Within r2SCAN+SOC, the CuScSe₂(112̄0) surface (No. 156) (slab thickness = 3.9 Å) is found to have a valence band maximum below the vacuum level of 5.39 eV.
Within MVS, the InPd₂La₂(100) surface (No. 127) (slab thickness = 11.7 Å) is found to have a density of electronic states g(E) within roughly 0.2 eV on either side of the Fermi level of 0.670 states/eV per atom.